r2SCAN with a full core hole predicts that an O atom (of a hydroxyl; neighbours Ga at 1.87 Å (which has 4 O), In at 2.19 Å (6 O), In at 2.60 Å (5 O); H at 0.993 Å; 0.99 Å from the defect) at interstitial H (charge +1; as a hydroxyl; nearest metals Ga at 2.3 Å, Ga at 2.6 Å, In at 2.7 Å, Ga at 2.9 Å and Ga at 3.1 Å) in low-density amorphous InGaZnO4 (4.75 g/cm³) (1 eV broadening, energy scale calibrated to ZnO's measured peak) (remark: not checked against measurements; a learned potential made the glass; includes a lasting rearrangement of the glass) has a peak cross-section of the O K-edge absorption (1st of 3 peaks) of 1.12 Mb, a peak cross-section of the O K-edge absorption (2nd of 3 peaks) of 1.18 Mb and a peak cross-section of the O K-edge absorption (3rd of 3 peaks) of 0.47 Mb.